DFT-r2SCAN gives monoclinic GdOF (#8) an average volume per atom of 19.9 Å³/atom.
DFT-HSE06 predicts that Ba2PtO2 (I4/m) has an average volume per atom of 20.9 Å³/atom.